{"compound": "non-crystalline In-Zn oxide of metal composition In:Zn = 1:1", "system": "Zn atom (neighbours O at 1.82, 1.86 and 2.00 Å; nearest metal Zn at 2.81 Å; 2.62 Å from the defect) at an O vacancy (charge +2; the missing O was bonded to 1 In and 3 Zn; nearest metals In at 1.9 Å, Zn at 2.2 Å, Zn at 2.6 Å, Zn at 3.0 Å and Zn at 3.3 Å)", "method": "HSE06 on r2SCAN geometries", "remark": "such values missed their lab check; a learned potential made the glass; includes a lasting rearrangement of the glass", "C_Q(⁶⁷Zn) [MHz]": 54.6, "electric-field-gradient (EFG) asymmetry η": 0.71}
{"compound": "non-crystalline Ga-Zn oxide of metal composition Ga:Zn = 1:5", "system": "Zn atom (bonded to 4 O at 1.89 to 2.11 Å) (the 3rd highest in coupling of 3 such), defect-free, melt-quenched sample 3", "method": "LAK on r2SCAN geometries", "remark": "such values missed their lab check; a learned potential made the glass", "C_Q(⁶⁷Zn) [MHz]": -28.7}
{"compound": "non-crystalline Ga-Zn oxide of metal composition Ga:Zn = 1:1", "system": "Zn atom (bonded to 6 O; 3.73 Å from the defect) at an O vacancy holding one H (charge -1; as H on metal; the missing O was bonded to 2 Ga and 2 Zn; nearest metals Ga at 1.1 Å, Ga at 1.7 Å, Zn at 2.3 Å, Zn at 2.4 Å and Zn at 3.5 Å)", "method": "HSE06 on r2SCAN geometries", "remark": "such values missed their lab check; a learned potential made the glass; metals trap two of the electrons", "C_Q(⁶⁷Zn) [MHz]": 18.7}
{"compound": "amorphous In-Ga-Zn-O (In:Ga:Zn = 4:1:1)", "system": "Zn atom (bonded to 4 O; 3.43 Å from the defect) at an O vacancy holding one H (charge +1; as H on metal; the missing O was bonded to 3 In; nearest metals In at 2.1 Å, In at 2.3 Å, In at 2.5 Å, In at 3.1 Å and In at 3.2 Å)", "method": "r²SCAN", "remark": "such values missed their lab check; a learned potential made the glass", "C_Q(⁶⁷Zn) [MHz]": -26.3, "electric-field-gradient (EFG) asymmetry η": 0.16}
{"compound": "amorphous In-Ga-Zn-O (In:Ga:Zn = 1:4:1)", "system": "Zn atom (bonded to 4 O and 1 H; to 5 O without the defect; 1.84 Å from the defect) at interstitial H (charge -1; as H on metal; nearest metals Ga at 1.7 Å, Zn at 1.8 Å, Ga at 2.8 Å, Ga at 3.0 Å and Ga at 3.1 Å)", "method": "r²SCAN", "remark": "such values missed their lab check; a learned potential made the glass; usually not the lowest form at this charge", "C_Q(⁶⁷Zn) [MHz]": -26.7, "electric-field-gradient (EFG) asymmetry η": 0.77}
{"compound": "amorphous In-Zn oxide (In:Zn = 1:2)", "system": "Zn atom (bonded to 4 O; to 5 O without the defect; 3.95 Å from the defect) at an O vacancy holding one H (charge -1; as H on metal; the missing O was bonded to 2 In and 2 Zn; nearest metals Zn at 1.9 Å, In at 2.1 Å, Zn at 2.4 Å, In at 2.5 Å and Zn at 2.9 Å)", "method": "HSE06 on r2SCAN geometries", "remark": "such values missed their lab check; a learned potential made the glass; it may ionize in a larger cell; metals trap two of the electrons, and in HSE06 such forms are almost never as stable as charge +1; includes a lasting rearrangement of the glass", "C_Q(⁶⁷Zn) [MHz]": 22.2}
{"compound": "amorphous In-Ga-Zn oxide (In:Ga:Zn = 1:1:4)", "system": "Zn atom (bonded to 4 O; to 5 O without the defect; 2.23 Å from the defect) at an O vacancy (charge +2; the missing O was bonded to 2 In and 2 Zn; nearest metals Zn at 2.2 Å, Zn at 2.2 Å, Ga at 2.7 Å, In at 2.8 Å and In at 2.9 Å)", "method": "HSE06 on r2SCAN geometries", "remark": "such values missed their lab check; a learned potential made the glass", "C_Q(⁶⁷Zn) [MHz]": -22.0}
{"compound": "non-crystalline Ga-Zn oxide of metal composition Ga:Zn = 5:1", "system": "Zn atom (neighbours O at 1.90, 1.95 and 1.98 Å; nearest metal Ga at 3.02 Å; 2.55 Å from the defect) at interstitial H (charge +1; as a hydroxyl; nearest metals Ga at 2.3 Å, Ga at 2.5 Å, Zn at 2.6 Å, Ga at 2.6 Å and Zn at 3.1 Å)", "method": "r²SCAN", "remark": "such values missed their lab check; a learned potential made the glass", "C_Q(⁶⁷Zn) [MHz]": 37.5, "electric-field-gradient (EFG) asymmetry η": 0.29}
{"compound": "amorphous In-Ga-Zn-O (In:Ga:Zn = 1:3:6)", "system": "Zn atom (bonded to 5 O at 1.94 to 2.28 Å), defect-free, melt-quenched sample 5", "method": "LAK on r2SCAN geometries", "remark": "such values missed their lab check; a learned potential made the glass", "C_Q(⁶⁷Zn) [MHz]": -20.5}
{"compound": "amorphous In-Zn oxide (In:Zn = 1:5)", "system": "Zn atom (bonded to 4 O at 1.99 to 2.11 Å), defect-free, quenched sample 5", "method": "r2SCAN with semicore states", "remark": "such values missed their lab check; a learned potential made the glass", "C_Q(⁶⁷Zn) [MHz]": 36.5}
{"compound": "non-crystalline In-Zn oxide of metal composition In:Zn = 1:3", "system": "Zn atom (bonded to 4 O at 1.96 to 2.01 Å), defect-free, melt-quenched sample 5", "method": "LAK on r2SCAN geometries", "remark": "such values missed their lab check; a learned potential made the glass", "C_Q(⁶⁷Zn) [MHz]": 20.3}
{"compound": "a-InGaZnO4 (low density, 5.53 g/cc)", "system": "Zn atom (bonded to 4 O; 3.29 Å from the defect) at an O vacancy with one H 2.7 Å away (charge -1; as H on metal; the missing O was bonded to 1 Ga and 2 Zn; the metals nearest to the vacant site are Ga at 1.4 Å, Zn at 1.8 Å, Ga at 2.9 Å, Zn at 3.4 Å and Ga at 3.7 Å)", "method": "HSE06 on r2SCAN geometries", "remark": "such values missed their lab check; a learned potential made the glass; metals trap two of the electrons, and in HSE06 such forms are almost never as stable as charge +1", "C_Q(⁶⁷Zn) [MHz]": 29.4}